Computed values

Compound & Space group & Method & Result \\
\hline
hexagonal InLaS$_{2}$ & P6$_{3}$/mmc, hexagonal & r²SCAN+rVV10 shifted to the HSE06 gap & refractive index at long wavelengths 2.66; electronic permittivity 7.10; refractive index at 589 nm 2.94; birefringence at long wavelengths 0.021; birefringence at 589 nm 0.019; onset of direct absorption at 1 per μm 2.66 eV \\
monoclinic NaAlSe$_{2}$O$_{8}$ & C2/m, monoclinic & r2SCAN & bulk over shear modulus 1.32; longitudinal sound speed 5.05 km/s; transverse sound speed 3.10 km/s; mean sound speed 3.42 km/s; Debye temperature 437 K; minimum lattice thermal conductivity 1.2 W/(m K) \\
monoclinic Cm$_{5}$Ru$_{2}$O$_{12}$ & C2/m, monoclinic & r2SCAN & distance to the next valence band of its spin 0.17 eV \\
Fr3RbSe2 & P-4m2 & r²SCAN with spin–orbit coupling & valence spin splitting 2 meV; valence spin splitting coefficient α 0.06 eV Å; conduction spin splitting 0.00 meV \\
monoclinic YLa$_{2}$Sb$_{3}$ & C2/m, monoclinic & r²SCAN+rVV10 & states at the Fermi level 0.091 per eV per atom \\
monoclinic MnCoNd$_{2}$O$_{6}$ & P2$_{1}$/c, monoclinic & r²SCAN+U & electron density of states mass 2.2 m_e; effective density of conduction states at 300 K 8.1e+19 per cm³; distance to the next conduction band of its spin 0.00 eV; distance to the conduction bottom of the other spin 0.90 eV; hole mass 1.9 m_e; hole density of states mass 2.6 m_e \\
monoclinic Ag$_{3}$SeS & C2/m, monoclinic & r2SCAN & colour CIELAB (L*) 56; colour CIELAB (a*) 11; colour CIELAB (b*) 2; colour CIELAB (C*) 11 \\
Ag2PbPuBr8 & P-1 & r²SCAN+U & magnetic moment 0.33 μB per atom \\